crystal, space group, case, functional, remark, net spin magnetization integrated over the cell [μB], highest spin magnetic moment among all atomic sites [μB]
ordered Hf0.75Zr0.25Se2, "C2/m, no. 12", "neutral V_Hf (site 2 of 2), calculated in a cell of 24 atoms", PBE, "doubtful: the moment doesn't fit the electron count, so bands are partly filled on this k-mesh", 2.137, 0.366
ordered TiPtGe0.5Si0.5, "R3m, no. 160", "neutral Ti_Pt (next to 3 Ge, 1 Si and 4 Ti), calculated in a cell of 24 atoms", PBE, -, 3.999, 1.035
ordered Na1.5Li1.5Bi, "P-6m2, no. 187", "Zn_Li (9-fold site), 11.1% Zn-doped", PBE, doubtful, 0.102, 0.004